anisotropic Eliashberg theory in r²SCAN run on Zr5O2N5 [C2/m] finished: Tc (anisotropic Eliashberg, r2SCAN) = 0.8 K
time-dependent r²SCAN run on Mg3SeS2 [Cc] finished: TDDFT principal electron energy-loss peak position = 16.2 eV
r2SCAN meta-GGA run on Ag2HgSiS4 [Pna21] finished: density ρ = 5.30 g/cm³, energy relative to competing phases = -12 meV/atom, atomisation energy per atom = 3.26 eV per atom
r²SCAN, for the best-conducting or the mean polarisation run on ordered Ta0.5Nb0.5C [C2/m] (remark: above a zero of ε1 at 2.49 eV that is too damped to count) finished: lowest plasmon resonance energy (max-conductivity or avg. polarization) = 18.26 eV
r2SCAN meta-GGA run on NaAg2Zn3 [P6/mmm] finished: formation energy from the elements = -0.1 eV per atom
r²SCAN+rVV10 run on (101)-oriented Au2TeSe2 surface [C2/m] finished: E_surf = 0.4 J/m2
rev-vdW-DF2 run on rucklidgeite (PbBi2Te4) finished: volume per atom = 35 Å3/atom
r2SCAN meta-GGA run on Na3HgF7 [P1] (remark: the magnetic order is undecided) finished: net magnetic moment μ = 0.0 μB/atom